With r²SCAN, we obtain for Zr₃Be₅Si [P6̄m2, no. 187] a formation energy per atom of -0.40 eV atom⁻¹.